Compound  Symmetry  System  Functional  Remark  Result
PtAl2  Fm-3m  fluorite-type structure, in tension along [110], other stresses relaxed  DFT-r2SCAN  -  lateral strain in the [001] direction at 1% elongation -0.5 %; lateral strain in the [001] direction at 2.5% elongation -1.1 %; lateral strain in the [001] direction at 5% elongation -1.9 %; lateral strain in the [001] direction at 7.5% elongation -2.3 %; lateral strain in the [001] direction at 10% elongation -2.8 %; lateral strain in the [001] direction at 12.5% elongation -3.2 %
gas-phase reaction Mo2O2Cl6 → 2 MoOCl3  -  -  r²SCAN+rVV10//PBE0-D3(BJ)  not checked against measurements; a ground state's spin is unsure  298 K dissociation enthalpy 106.9 kJ mol⁻¹
the aqueous equilibrium [In(H2O)6]³⁺ + C9H6NO⁻ ⇌ [In(C9H6NO)(H2O)4]²⁺ + 2 H2O  -  ligand, in any protonation state: 8-hydroxyquinolinate  ωB97M-V/SMD//B3LYP-D4 with no outer waters  this method missed its lab check; the method's mean absolute error on like measurements is 8.1 log units; a structure keeps a stray imaginary mode  log stability constant (log₁₀ K) at 25 °C 24.0; standard-state reaction Gibbs free energy (25 °C) -137.0 kJ mol⁻¹
perovskite SrHfO3 supercell of 8 formula units with 2 Hf replaced by Ta and 1 Sr removed  -  lowest arrangement found, stress-free, space group P1  r²SCAN+rVV10  not checked against measurements  calculated band gap 4.14 eV